Calculations on an O atom (bonded to 1 In and 2 Ga; to 2 Ga without the defect; 2.81 Å from the defect) at an O vacancy holding one H (charge +1; as H on metal; the missing O was bonded to 1 In and 2 Ga; nearest metals Ga at 1.8 Å, Ga at 2.0 Å, In at 2.5 Å, In at 3.2 Å and Zn at 3.2 Å) in amorphous InGaZnO4 generated with a cooling rate of 270 K/ps with HSE06 on r2SCAN geometries (remark: such values missed their lab check; a learned potential made the glass; includes a lasting rearrangement of the glass) yield a ¹⁷O quadrupole coupling C_Q (eQV_zz/h) of 5.50 MHz.